Computed values

TaNbMoC3 (Imm2) | PET-OMat-S (machine-learned potential) | lowest optical phonon at the zone centre (negative if imaginary): 82.18 cm⁻¹
Cd6S2Se3Te (P3m1) | PET-OMAD-S+D3(BJ) (machine-learned potential) | energy of formation: -0.49 eV per atom
PbSrZrSnO6 (F-43m), on the lattice of BaSrZrSnO6 | HSE06@PBE | theoretical band gap: 4.69 eV
ZrPtS4, 2D form, uniaxially strained by +1.6% along a shortest lattice vector | DFT-PBEsol | theoretical smallest direct gap: 1.012 eV
Pb4Sn3Se7 (R-3m), R-3m atomic arrangement with 14% mixed pairs | DFT-r2SCAN (remark: doubtful: it includes the strain energy of another functional's geometry) | energy relative to the R-3m order with 43% unlike pairs: -1.766 meV/atom
NaLiTe2 (P63/mmc), (0001)-plane biaxial strain: -0.75% | DFT-PBEsol | lattice constant a: 4.739 Å | lattice constant c: 11.13 Å | density: 4.376 g/cm³ | mean distance to the nearest neighbour: 2.983 Å | shortest distance from Li to its first shell of neighbours: 3.044 Å | longest distance from Li to its first shell of neighbours: 3.044 Å
3R-molybdenum disulfide, P = 0.5 GPa | DFT-PBE | theoretical smallest direct gap: 1.762 eV
manganese(II) bromide (C2/m) | LDA (VWN) | largest spin moment on one atom: 4.370 μB [lab value: MnBr2 (CdI2 type, P-3m1): ordered moment = 5 μB (for Mn)]
Cs2Cu2Cl3Br3 (Cm), uniaxial strain ∥ [010]: +0.8% | DFT-PBEsol (remark: doubtful) | net moment: 0.19 μB per atom
Hf4S7Se (Pm) | PET-OMAD-S+D3(BJ) (machine-learned potential) | shear modulus (Hill average): 27.82 GPa | Young's modulus (Hill average): 69.30 GPa | Poisson's ratio (Hill average): 0.245
Al5N3As2 (I-4m2) | LAK | density of states within about 0.2 eV of the Fermi level: 0.066 states/eV per atom
ScAlN2 (R-3m), (11-20)-plane biaxial strain: +2% | DFT-HSE06 | theoretical band gap: 1.97 eV